1. RhIn7Se20 in No. 1: mBJ calculated difference between the lowest direct gap and the fundamental band gap in mBJ 0.10 eV
2. NiMg6O8 in No. 225: mBJ calculated difference between the lowest direct gap and the fundamental band gap in mBJ 0.28 eV
3. AgBO2 in No. 9: mBJ calculated difference between the lowest direct gap and the fundamental band gap in mBJ 0.04 eV
4. TaBa3As3O in No. 62: mBJ calculated difference between the lowest direct gap and the fundamental band gap in mBJ 0.03 eV